Computed values

[PBEsol] hydroxylated α-cristobalite SiO₂(101) (single silanols, 4.9 OH/nm²), band of the Si-O stretch of OH bonded to Si (mixed with the bend of OH bonded to Si; motion of the slab's own bonds; the lower in wavenumber of 2 such; one mode per cell) at the reacting site after the step O-H* + Hf(MeCp)2Me(OMe) → O-Hf(MeCp)Me(OMe)* + MeCpH, 1.6 nm² cell (remark: the product may have lower forms): average interatomic distance in the bonds that stretch = 1.635 Å